| Crystal | Symmetry | System | Functional | Remark | Result |
|---|---|---|---|---|---|
| monoclinic YWN$_{3}$ | Pm, #6 | - | B1WC | - | calculated smallest direct gap 1.917 eV |
| monoclinic VNi | P2$_{1}$/m, #11 | - | DFT (r2SCAN) | without LO-TO splitting | highest zone-center phonon 305 cm-1 |
| rhombohedral In$_{3}$B$_{3}$AlAs$_{7}$ | R3m, #160 | - | BEEF-vdW | doubtful: it includes the strain energy of another functional's geometry | formation energy 0.19 eV/atom |
| EuZn3In | I4mm | - | DFT (PBEsol) | - | elastic constant C13 54.82 GPa; elastic constant C33 77.73 GPa; elastic constant C44 20.47 GPa; largest spin moment on one atom 6.787 μB; Poisson's ratio (Hill average) 0.358; longitudinal speed of sound in a polycrystal 3.388 km/s |
| tetragonal YAu$_{4}$Ag$_{2}$ | I4/mmm, #139 | - | PET-MAD-S 1.6 (machine-learned potential) | - | bulk modulus 109 GPa |
| tetragonal ScZr$_{4}$TaSi$_{4}$ | P4/m, #83 | - | hybrid DFT (HSE06) | doubtful: it includes the strain energy of another functional's geometry | formation energy -0.92 eV/atom |
| trigonal BaPbBO$_{3}$Br | P3, #143 | (0001)-plane biaxial strain: +2.4%, cell clamped out of plane | GLLB-SC | - | calculated smallest direct gap 7.032 eV |
| tetragonal NiCu$_{3}$Al$_{4}$ | P4/mmm, #123 | - | MACE-MPA-0 (machine-learned potential) | doubtful: it relaxed to a cell whose proportions differ from the given one's by over 8% | elastic constant C44 60.95 GPa; Poisson's ratio (Hill average) 0.367; longitudinal speed of sound in a polycrystal 5.403 km/s; transverse speed of sound in a polycrystal 2.475 km/s; elastic Debye temperature 354.1 K |
| Cu2CdGeSe3Te | Cm | +1% uniaxial strain along [010], other dimensions held | DFT (r2SCAN) | - | lowest optical phonon at the zone centre (negative if imaginary) 46.14 cm⁻¹ |
| ZrPt2S2Te4 | P3m1 | +2.25% biaxial strain in the (0001) plane, other dimensions held | BEEF-vdW | - | density of states within about 0.2 eV of the Fermi level 0.428 states/eV per atom; energy relative to the unstrained cell 9.274 meV/atom; mean in-plane stress, positive in tension 2.238 GPa |
| rhombohedral Be$_{3}$CdZn$_{3}$Se$_{7}$ | R3m, #160 | - | DFT (PBEsol) | doubtful | static dielectric constant 9.6 |
| Te2As2S | R-3m | - | BEEF-vdW | - | bulk modulus 26 GPa |